PET-OMAD-S (machine-learned potential) run on cubic AlP, (111) in-plane biaxial strain of +3% finished: mean lattice thermal conductivity at 300 K = 73.35 W/(m K), lattice thermal conductivity across the c axis at 300 K = 72.16 W/(m K), lattice thermal conductivity along the c axis at 300 K = 75.74 W/(m K), mean lattice thermal conductivity at 300 K with a single isotope of each element = 73.35 W/(m K) [experiment: unstrained AlP (F-43m): thermal conductivity 0.9 W/(cm K) (300 K); unstrained AlP (cubic, F-43m): thermal conductivity 92 W/(m K); unstrained AlP (sphalerite, F-43m): thermal conductivity 92 W/(m K) (300 K)]
LDA run on LaScCu2 (Fm-3m) finished: density of states within about 0.2 eV of the Fermi level = 1.008 states/eV per atom
r²SCAN run on SrCu (R-3m) finished: lattice constant a = 4.288 Å, lattice constant c = 23.47 Å, density = 4.030 g/cm³, mean distance to the nearest neighbour = 2.830 Å
GGA-PBEsol run on MgZnAl4O8 (R3m) (remark: without LO-TO splitting) finished: highest zone-center phonon = 770 cm-1
N12 run on CsRbC2N2 (Pmm2) (remark: doubtful: the cell and its end members may not have kept one structure) finished: energy of mixing from RbCN and CsCN in the Pmmn structure = 8.852 meV/atom
LDA+U run on LaNiO2 (P4/mmm), (001) in-plane biaxial strain of -2.4% (remark: doubtful) finished: volume = 12.2 Å³/atom
r²SCAN run on HfCu3Se2S2 (Cmm2) finished: formation energy = -0.68 eV/atom
r²SCAN+SOC run on GaAl3SeTe5 (Pm) (remark: doubtful: it includes the strain energy of another functional's geometry) finished: formation energy = -0.51 eV/atom
Stillinger-Weber (force field) run on Cd4Se3Te (Cm) finished: volume = 29.2 Å³/atom
GGA-PBEsol run on Ti2NbIr (Ama2) finished: elastic Debye temperature = 344.4 K
r²SCAN run on SnGe5S2Te4 (Cm), +2% uniaxial strain along [100], other dimensions held finished: energy relative to the unstrained cell = 2.165 meV/atom, uniaxial stress, positive in tension = 1.223 GPa
GGA-PBEsol run on LiScS2 (I41/amd) finished: formation energy = -1.80 eV/atom